First-principles data

Formula & Symmetry & System & Method & Remark & Result \\
\hline
rutile SnO2 & P42/mnm & F on O's site, charge +1 & DFT-r2SCAN & - & F off-centering distance d_off 0.02 Å \\
zincite (ZnO) & - & (In_Zn + V_Zn) complex, charge -1, atom: O with 2 Zn at 1.91 Å and 1 In at 1.99 Å, 2.0 Å from the defect & HSE06 ΔSCF on r2SCAN geometries & such values missed their lab check & change in oxygen 1s binding energy from its perfect-crystal value -0.92 eV \\
anatase TiO2 & - & Ta_i center & DFT-HSE06 & a lower state may be missing; an unsure finite-size correction; a charge may not be stable; this method missed its lab check on levels & photoluminescence linewidth at 300 K for recombination of a valence-band hole with the defect in charge state +4 0.75 eV \\
free-standing HfO2(111) (cubic P-43m parent phase, thickness of 3 cation layers) & - & bare, held to its symmetry & r2SCAN+rVV10 & not checked against measurements; keeps its phase only while its symmetry is held; the k-mesh can miss a band edge & ionization energy of the surface with the higher vacuum level 7.10 eV; ionization energy of the surface with the lower vacuum level 7.07 eV; EA (higher-vacuum-level surface) 2.45 eV; χ (surface with lower E_vac) 2.43 eV; computed electronic band gap (counting any surface states) 4.64 eV \\
clean GaAs(111)B-2×2 & - & reaction H2(g) → H* + H* (dissociative adsorption) at two atoms of one trimer (bare As and bare As), 1.66 nm² cell & r2SCAN+rVV10 & - & final-state H–As bond length (shorter of the two bonds formed) 1.52 Å; final-state H–As bond length (longer of the two bonds formed) 1.52 Å \\
amorphous In-Ga-Zn-O (In:Ga:Zn = 3:1:1) & - & In atom (bonded to 5 O; 3.30 Å from the defect) at interstitial H (charge -1; as H on metal; nearest metals Zn at 1.7 Å, In at 1.9 Å, Zn at 2.3 Å, In at 2.7 Å and In at 3.3 Å) & DFT-r2SCAN & not checked against measurements; a learned potential made the glass; usually not the lowest form at this charge; includes a lasting rearrangement of the glass; without the cell's charged background, about 0.2 eV higher per unit of positive charge; with the core hole its sign may differ & initial-state In 1s core-level binding energy shift relative to the In average in the defect-free film 0.39 eV; initial-state ΔBE(In 1s) vs. the same atom without the defect -0.07 eV \\
Si0.5Ge0.5(100)-(2×1), with one F on each dimer atom & - & etch step (*Ge)SiF3 + HF(g) → *GeH + SiF4(g) (HF breaking the last Si-Ge back bond; once the site has reacted with 2 F2), at a site where one Si atom starts bonded to F at 1.56, F at 1.59, F at 1.59, Ge at 2.36 Å, 1.22 nm² cell & RPBE//r2SCAN+rVV10 & r2SCAN+rVV10 missed its lab check on barriers; a higher saddle may lie on the way; one random arrangement of the alloy; other bonds change too; the saddle covers only a later part of the step; the saddle covers only part of the step & reverse barrier from the adsorbed products 2.17 eV \\
sapphire (Al2O3) & - & (H_i + O_i) complex, charge 0, spin 1/2, about C1 symmetry, nucleus: Al with 6 O at 1.82 to 2.04 Å, 2.31 Å from the atom with the most spin & DFT-HSE06 & this charge is never the stable one & e²qQ/h of ²⁷Al 6.55 MHz; quadrupole asymmetry parameter 0.77; local spin population from Voronoi analysis -0.006 electrons; s contribution to the site's PAW-sphere spin magnetisation -0.002 electrons; p-orbital spin population in the atom's PAW sphere -0.003 electrons; d contribution to the site's PAW-sphere spin magnetisation -0.001 electrons \\
polycrystalline fcc Au interconnect line with no liner & - & trench twice as deep as wide, 295 K, diffuse walls, grains as long as the conductor is wide & PBEsol + spin-orbit coupling + a Boltzmann-Landauer line model & not checked against measurements; some of the line model's inputs missed their lab checks; the grain boundaries' resistance may not be converged; the grain boundaries' resistance may depend on the cell & resistance per length, 8 nm wide trench 1090 Ω/μm; resistance per length, 10 nm wide trench 585 Ω/μm; resistance per length, 15 nm wide trench 194 Ω/μm; resistance per length, 20 nm wide trench 90.1 Ω/μm; resistance per length, 50 nm wide trench 9.00 Ω/μm \\
PtI2* ⟶ PtI* + I* at the Si-terminated (011) facet of PtSi (lattice constants b < a < c) & - & - & optB88-vdW//rev-vdW-DF2 & the same calculation in rev-vdW-DF2 missed its lab check & forward barrier Ea,fwd, referenced to the adsorbed reactant 0.28 eV \\
bixbyite In2O3 & - & (N_O + N_O) complex, charge +3, spin 1/2, about C1 symmetry, nucleus: In with 5 O at 2.08 to 2.17 Å, 2.75 Å from the atom with the most spin & DD-PBE0 on HSE06 geometries & - & ¹¹⁵In nuclear quadrupole coupling constant 232 MHz; local spin population from Voronoi analysis 0.005 electrons \\
low-density non-crystalline InGaZnO4 (mass density 5.53 g/cm³) & - & Ga atom (with a share of the trapped electrons; neighbours O at 1.80 and 1.89 Å; nearest metal Ga at 2.46 Å; 3.21 Å from the defect) at interstitial H (charge -1; as a hydroxyl; nearest metals Zn at 2.4 Å, Ga at 2.5 Å, In at 2.5 Å, In at 2.8 Å and Ga at 3.2 Å) & LAK ΔSCF on r2SCAN geometries & not checked against measurements; a learned potential made the glass; metals trap two of the electrons, and in HSE06 such forms are almost never as stable as charge +1; includes a lasting rearrangement of the glass; without the cell's charged background, about 0.2 eV higher per unit of positive charge & gallium 2p core-level binding energy minus its mean value in the film without defects 0.01 eV \\